Compound  System  Functional  Remark  Result
aqueous ligand substitution [Sb(OH)3] + C6H6O2 → [Sb(C6H4O2)(OH)(H2O)] + H2O  ligand, in any protonation state: catecholate  DLPNO-CCSD(T)/CBS//B3LYP-D4 plus ωB97M-V/SMD solvation with no outer waters  not checked against measurements, and ωB97M-V/SMD's mean absolute error on binding constants is 8.1 log units  log_10 K (25 °C) 1.2
aqueous equilibrium [SiO(OH)3]⁻ + HF ⇌ [SiF(OH)4]⁻  -  PBE0-D3(BJ)/SMD//B3LYP-D4 with 12 explicit outer waters  not checked against measurements, and ωB97M-V/SMD's mean absolute error on binding constants is 1.8 log units  log_10 K (25 °C) -0.1
the aqueous equilibrium [NbO(OH)3(H2O)2] + H4SiO4 ⇌ [NbO(H3SiO4)(OH)2(H2O)2] + H2O  ligand, in any protonation state: silicate  ωB97M-V/SMD//B3LYP-D4 with 12 explicit outer waters  not checked against measurements, and ωB97M-V/SMD's mean absolute error on binding constants is 1.8 log units  log_10 K (25 °C) 2.7; ΔG°_rxn(25 °C) -15.6 kJ/mol
aqueous ligand substitution [GeF3(OH)(H2O)2] + HF → [GeF4(H2O)2] + H2O  -  PBE0-D3(BJ)/SMD//B3LYP-D4 with 12 explicit outer waters  not checked against measurements, and ωB97M-V/SMD's mean absolute error on binding constants is 1.8 log units  log_10 K (25 °C) 3.7
the aqueous equilibrium [GeCl3(OH)3]²⁻ + Cl⁻ + H⁺ ⇌ [GeCl4(OH)2]²⁻ + H2O  -  PBE0-D3(BJ)/SMD//B3LYP-D4 with 12 explicit outer waters  not checked against measurements, and ωB97M-V/SMD's mean absolute error on binding constants is 1.8 log units; a species often fell apart among outer waters  log_10 K (25 °C) -2.5
ligand exchange between [BF(OH)3]⁻ and HF yielding [BF2(OH)2]⁻ and H2O in aqueous solution  -  PBE0-D3(BJ)/SMD//B3LYP-D4 with 12 explicit outer waters  not checked against measurements, and ωB97M-V/SMD's mean absolute error on binding constants is 1.8 log units  log_10 K (25 °C) 4.6
aqueous equilibrium [TaO(OH)4(H2O)]⁻ + C3H4O4 ⇌ [TaO(C3H2O4)(OH)2(H2O)]⁻ + 2 H2O  ligand, in any protonation state: malonate  ωB97M-V/SMD//B3LYP-D4 with no outer waters  not checked against measurements, and ωB97M-V/SMD's mean absolute error on binding constants is 8.1 log units  log_10 K (25 °C) 12.4; ΔG°_rxn(25 °C) -70.6 kJ/mol
the aqueous equilibrium [Si(OH)4] + C6H8O7 ⇌ [Si(C6H6O7)(OH)2(H2O)] + H2O  ligand, in any protonation state: citrate  r²SCAN-D4/SMD//B3LYP-D4 with no outer waters  not checked against measurements, and ωB97M-V/SMD's mean absolute error on binding constants is 8.1 log units  log_10 K (25 °C) -3.4
aqueous equilibrium [MoO2(OH)2(H2O)] + Cl⁻ + H⁺ ⇌ [MoO2Cl(OH)(H2O)2]  -  r²SCAN-D4/SMD//B3LYP-D4 with 12 explicit outer waters  not checked against measurements, and ωB97M-V/SMD's mean absolute error on binding constants is 1.8 log units  log_10 K (25 °C) 0.0
the aqueous equilibrium [Ti(OH)4(H2O)2] + C3H7NO2 ⇌ [Ti(C3H6NO2)(OH)3(H2O)] + 2 H2O  ligand, in any protonation state: L-alaninate  LC-ωPBE-D3(BJ)/SMD//B3LYP-D4 with no outer waters  not checked against measurements, and ωB97M-V/SMD's mean absolute error on binding constants is 8.1 log units  log_10 K (25 °C) 9.7
aqueous ligand substitution [HfF3(OH)(H2O)2] + HF → [HfF4(H2O)2] + H2O  -  r²SCAN-D4/SMD//B3LYP-D4 with no outer waters  not checked against measurements, and ωB97M-V/SMD's mean absolute error on binding constants is 8.1 log units  log_10 K (25 °C) 10.7
reaction of [As(OH)3] with C2H2O4 in water to give [As(C2O4)(OH)] and 2 H2O  ligand, in any protonation state: oxalate  r²SCAN-D4/SMD//B3LYP-D4 with no outer waters  not checked against measurements, and ωB97M-V/SMD's mean absolute error on binding constants is 8.1 log units  log_10 K (25 °C) -0.8